ordered Hg₀.₂₅Cd₀.₇₅Se₂ in R3̄, temperature: 600, bands: hse06, carriers: electrons, doping: 19 / perturbation theory (r2SCAN) / electronic permittivity, as AMSET was given it: 10.4